DFT-r2SCAN run on Rb2HfBi2 [Ibam] finished: volume = 45.1 A^3/atom
DFT-r2SCAN run on Y4Rh7Ge6 [Im-3m] finished: spin polarization of the current (negative for minority spin) = 0.0 %